DD-RSH-CAM predicts that Mnᵢ in zincblende gallium phosphide (remark: a lower state may be missing; this method missed its lab check on levels) has an emission width at 300 K (hole capture at charge +1) of 0.24 eV.
harmonic transition-state theory on rev-vdW-DF2 predicts that the reaction Rh(acac)(cod)* → Rh(acac)* + cod* on Rh(111) precovered with 10.2 H per nm² (1.57 nm² cell, acac: acetylacetonate, cod: 1,5-cyclooctadiene) (remark: this method missed its lab check on clean surfaces' barriers; only an estimate, as no saddle converged; may be too fast, as any rise to the separated fragments isn't counted) has a log10 of the forward rate constant in s⁻¹ (200 °C) of -4.3, a log10 of the forward rate constant in s⁻¹ (300 °C) of -0.7, a log10 of the forward rate constant in s⁻¹ (400 °C) of 1.8 and a log10 of the reaction probability per collision from the gas (300 °C, if the layer doesn't block it) of -0.8.
ωB97X-D3(BJ) predicts that the first-order saddle point on the gas-phase protolysis pathway from SiCl₂I₂ + HI to SiClI₃ + HCl (singlet reaction channel) has a Si-Cl distance (breaking bond) of 2.32 Å, a Si-Cl Mayer bond order (breaking bond) of 0.69, a H-I distance (breaking bond) of 2.03 Å, a H-I Mayer bond order (breaking bond) of 0.33, a Si-I distance (forming bond) of 2.75 Å and a Si-I Mayer bond order (forming bond) of 0.70.
DD-PBE0 on HSE06 geometries predicts that Rh_In in bixbyite indium oxide (space group Ia3̄) (charge +2, spin 1, on the In site with 6 O at a mean 2.18 Å, about Ci symmetry, nucleus: In with 6 O at 2.10 to 2.39 Å, 3.37 Å from the atom with the most spin, mean of 2 alike) (remark: the isotropic part lacks core polarization) has an isotropic ¹¹⁵In hyperfine coupling a of -2.14 MHz and an axial ¹¹⁵In hyperfine coupling b (A∥ = a + 2b) of 3.27 MHz.
PBE0-D3(BJ)/SMD//B3LYP-D4 with 12 explicit outer waters gives ligand exchange between [TaO(OH)₄(H₂O)]⁻ and C₆H₆O yielding [Ta(C₆H₅O)(OH)₅]⁻ and H₂O in aqueous solution (ligand, in any protonation state: phenolate) (remark: not checked against measurements, and ωB97M-V/SMD's mean absolute error on binding constants is 2.5 log units) a log10 of the equilibrium constant at 25 °C of 3.0.
HSE06 on r2SCAN geometries predicts that an O atom (bonded to 2 Ga and 1 Zn at 1.87 to 1.90 Å) in a-Ga-Zn-O (cation ratio Ga:Zn = 1:2) (defect-free, melt-quenched sample 5) (remark: such values missed their lab check; a learned potential made the glass) has a quadrupole coupling C_Q of ¹⁷O of 4.71 MHz.
r2SCAN+rVV10 predicts that the band of the bend of OH bonded to two Hf (mixed with the Hf-O stretch of OH bonded to Hf; the 5th highest in wavenumber of 7 such; one mode per cell) at the reacting site before the step O-H* + O-Hf(OH)3* → (O)2Hf(OH)2* + H2O (earlier: HfCl4 binds at O-H and loses Cl as HCl, then H2O replaces the grafted group's Cl with OH, releasing HCl (three times)) on hydroxylated monoclinic HfO₂(1̄11) slab carrying 2.3 bridging and 2.3 terminal OH groups per square nanometer (1.3 nm² per periodic cell) (remark: not checked against measurements) has an infrared intensity (per cell, field normal to the surface) of 110 km/mol.
LDA predicts that Ga/Y co-doped zinc-blende AlN (8.33% Ga and 8.33% Y, as fractions of cation sites) (zero stress, one Al₄₀Ga₄Y₄N₄₈ special quasirandom structure (SQS)) (remark: not checked against measurements) has a lattice constant a of 4.421 Å.
rev-vdW-DF2//r2SCAN+rVV10 gives gold (111) surface, bare before adsorption, with 1.1 × 10¹⁴ O atoms/cm² adsorbed (0.87 nm² slab cell) (remark: r2SCAN+rVV10 missed its lab check on level shifts) a work function of 5.63 eV and a change in work function from the unmodified surface of 0.19 eV.
r2SCAN molecular dynamics predicts that one impact of a neutral 50 eV Ar atom on pristine Mo(110) (55° off-normal incidence, aimed along a line 1.26 Å from one top-layer Mo atom and 1.00 Å from another, substrate temperature 0 K, depths relative to the highest substrate atom, negative above it) (remark: one trajectory, not a mean) has a gain in potential energy (at 26 fs) of 2.17 eV, a gain in potential energy (at 30.4 fs) of 6.84 eV, a gain in potential energy (at 40.1 fs) of 9.00 eV, a gain in potential energy (at 45.5 fs) of 18.90 eV, a gain in potential energy (at 51.7 fs) of 6.34 eV and a gain in potential energy (at 68.1 fs) of 10.30 eV.
PBEsol in Quantum ESPRESSO on r2SCAN+rVV10 geometries predicts that a (001)-oriented ferroelectric BaTiO₃ film (P4mm) sandwiched between short-circuited cobalt-terminated CoAl(001) electrodes (BaO-terminated film of 17 cation planes, CoAl electrodes (CsCl structure) coherently strained to the film, sharp interfaces, monodomain) (remark: the same calculation in HSE06 missed its lab check; sensitive to spin; carriers spilled into the film in r2SCAN+rVV10, so barriers and fields reflect a pinned band edge, not the interface) has an electron barrier (interface that the polarization points away from) of 0.39 eV, an electron barrier (interface that the polarization points toward) of -0.20 eV, a hole barrier (interface that the polarization points away from) of 1.42 eV and a hole barrier (interface that the polarization points toward) of 2.01 eV.
HSE predicts that interstitial Cr in BiSbTe3 (space group P2/m) (an ordered alloy) (remark: an unsure finite-size correction; a lower state may be missing; spin-orbit coupling matters here, and is left out; less sure for a partly filled d or f shell; a charge may not be stable; this method missed its lab check) has a transition level above valence band (+3/+2) of 0.08 eV, a transition level below conduction band (+3/+2) of 0.56 eV, a transition level above valence band (+2/+1) of 0.30 eV and a transition level below conduction band (+2/+1) of 0.33 eV.
GGA-PBEsol predicts that the band of the bend of OH bonded to Ga and Mo (the higher in wavenumber of 2 such; one mode per cell) at the reacting site after the step O-H* + MoO2Cl2 → O-MoO2Cl* + HCl on amorphous InGaZnO₄ with a surface OH density of 6.9 nm⁻² (1.2 nm² per periodic cell) (remark: not checked against measurements; one small patch, and a learned potential made the glass; the product may have lower forms; rough, from few k-points) has an infrared intensity (per cell, summed over both in-plane directions) of 170 km/mol.
PBEsol on HSE06 geometries gives W_Hf in ordered Hf₀.₅Zr₀.₅O₂ (space group Pc) (polar orthorhombic phase, Hf and Zr in alternate (001) planes, charge -1, spin 3/2, about C1 symmetry, nucleus: Zr with 7 O at 2.05 to 2.29 Å, 3.42 Å from the atom with the most spin) (remark: not checked against measurements) a quadrupole coupling eQVzz/h of ⁹¹Zr of 17.4 MHz.
LDA gives polar orthorhombic (Pca21) HfO2 with Ca on 3.12% of the cation sites and Nb on 6.25% of the cation sites (stress-free, one quasi-random Hf29Nb2CaO64 cell, lowest unconstrained path found for polarization reversal in 32 formula units) (remark: not checked against measurements) a switching barrier of 55.4 meV per formula unit.
transition-state theory with Eckart tunneling on PW6B95-D3(BJ)//ωB97X-D3(BJ) predicts that the formation of CuH(CH₃O)(acac) from Cu(acac) and CH₃OH via gas-phase oxidative addition (acac: acetylacetonate) (remark: the same calculation in ωB97M-V missed its lab check on rates; may be far slower at low pressure) has a log10 of the rate constant in cm³ molecule⁻¹ s⁻¹ (100 °C, high-pressure limit) of -30.3, a log10 of the rate constant in cm³ molecule⁻¹ s⁻¹ (200 °C, high-pressure limit) of -27.0, a log10 of the rate constant in cm³ molecule⁻¹ s⁻¹ (300 °C, high-pressure limit) of -24.8 and a log10 of the rate constant in cm³ molecule⁻¹ s⁻¹ (400 °C, high-pressure limit) of -23.3.
r2SCAN with HSE06 band edges predicts that Mo_Ba in rhombohedral barium titanate (remark: a charge may not be stable; less sure for a partly filled d or f shell; the host's gap is unsure) has a transition level above valence band (+2/+1) of 2.67 eV and a transition level below conduction band (+2/+1) of 1.29 eV.
r2SCAN on HSE06 geometries predicts that Au_Zr in baddeleyite (zirconia) (charge -2, spin 1/2, about C1 symmetry, nucleus: O with 4 Zr at 2.11 to 2.28 Å, 4.49 Å from the atom with the most spin) (remark: in a test radical the isotropic part was over 25% off the all-electron value) has an isotropic ¹⁷O hyperfine coupling a of -5.51 MHz and an axial ¹⁷O hyperfine coupling b (A∥ = a + 2b) of -1.83 MHz.
RPBE//r2SCAN+rVV10 predicts that the reaction SiH2Cl2(g) + NH2* → NH(SiH2Cl)* + HCl(g) (exchange with a surface group; the two bonds swap partners) at a surface Ga atom on otherwise clean GaN(10-10) (a neighbouring N bears H, 1.32 nm² cell) (remark: not checked against measurements) has an adsorption energy before reaction (negative if bound) of -0.18 eV, a reaction energy (from the separated reactants to the separated products) of 0.20 eV, a reaction energy (from the separated reactants to the adsorbed products, before desorption) of 0.17 eV and a desorption energy of the gaseous product of 0.03 eV.
rev-vdW-DF2 gives SiH₃ adsorbed on the silicon-terminated (112) face of tetragonal MoSi₂ already covered with 4.8 chlorine atoms per square nanometer (slab cell with a surface area of 1.24 nm²) (remark: the surface itself rearranges; the layer rearranges into a higher form than its reference, and a lower one may exist) a net Bader charge on the adsorbate of 0.18 e, a work function change on adsorption of -0.36 eV and a highest harmonic wavenumber of the adsorbate of 2162 cm-1.
r2SCAN+rVV10 gives a ferroelectric Pca2_1 Hf₀.₅Zr₀.₅O₂(111) film sandwiched between Ru(0001) electrodes under short-circuit conditions (6 cation planes thick, ordered alloy, hcp Ru strained to fit the film, abrupt single-domain model, polarization counted from cubic fluorite, with V in place of all the outermost cations and 1/2 O added for each outermost cation at its top interface, at the bottom electrode) (remark: this method missed its lab check; sensitive to spin; includes any change in the interface's bonding) a change in the electron barrier on polarization switching (pointing away from the electrode minus toward it) of -0.17 eV and an effective screening length of -0.021 Å.
B3LYP-D4/C-PCM gives the aqueous cleavage of the Si-O bond of SiF3-OGa(OH)2(H2O) (a cluster model of a silicate of Ga) by water (helped by H3PO4) (3 further explicit waters, etchant at 1 mol/L, associative path) (remark: this method missed its lab check; the vibrations don't confirm a saddle; the metal has fewer neighbors than in many solids, so may react far more easily than its film; the metal may hold too few waters; forms with a further bridge, which can be much lower, were left out) a Gibbs energy rise at 25 °C (between the two points that set ωB97M-V's barrier) of 22.9 kJ/mol.
PBEsol on HSE06 geometries predicts that interstitial Co in zinc-blende GaAs (space group F-43m) (charge +1, spin 1, about Td symmetry, nucleus: Co with 4 Ga at 2.57 Å and 6 As at 2.83 Å, part of the defect and with the most spin) (remark: transition-metal guests' couplings missed their lab check; the orbital term is left out, and may be large) has an isotropic ⁵⁹Co hyperfine coupling a of -107 MHz and an axial ⁵⁹Co hyperfine coupling b (A∥ = a + 2b) of 0.00 MHz.
HSE predicts that Mn_Hf in hafnon (hafnium silicate) (charge +2, spin 5/2, about Cs symmetry, nucleus: Mn with 6 O at 1.85 to 2.07 Å, part of the defect and with the most spin) (remark: not checked against measurements) has a quadrupole coupling eQVzz/h of ⁵⁵Mn of 23.4 MHz and a field-gradient asymmetry η of 0.56.